Simulation summary

DFT-LDA gives a sheet of 4H-stannic sulfide (P63mc, #186) (3-layer-thick film) an ionization potential of 6.82 eV. As measured, SnS2 (P-3m1) has an ionisation energy of 6.54 eV. GGA-PBE predicts that a (010)-oriented surface of ordered Ge0.5Si0.5O2 (Cmmm, #65) (12.4 Å thick) has an ionization potential of 7.79 eV. revTPSS predicts that the (11-20) surface of 9R-ZnS (R3m) (7.5 Å film) has an ionization potential of 6.12 eV. Measurements on ZnS (phase not stated) find an ionisation energy of 7.5 eV. DFT-LDA gives chlorine on the bromine site in a sheet of MoAsBr (substituted fraction x = 1/12) (remark: doubtful) an ionization potential of 6.07 eV. r²SCAN gives a (100)-oriented surface of CdZn2Te3 (I-4m2, #119) (11.0 Å thick) an ionization potential of 5.41 eV. HSE gives a (11-20)-oriented surface of Ga2AlN3 (P3m1, #156) (8.0 Å thick) an ionization potential of 6.38 eV. GGA-PBE gives a sheet of GaSe an ionization potential of 5.83 eV. PW91 predicts that a (001)-oriented surface of pseudobrookite-type magnesium dititanate (5.0 Å thick) has an ionization potential of 6.00 eV. r²SCAN gives a (11-20)-oriented surface of Pb3SSeTe (P3m1, #156) (8.7 Å thick) an ionization potential of 4.90 eV. GGA-PBE gives a (11-20)-oriented surface of zinc germanium dinitride (R3m, #160) (8.1 Å thick) an ionization potential of 5.49 eV. BLYP+D3(BJ) gives a (110) film of indium monophosphide (≈12-Å-thick layer) an ionization potential of 4.72 eV. DFT-LDA predicts that the (11-20) surface of Zn2AsBr (R3m) (8.1 Å film) has an ionization potential of 5.47 eV.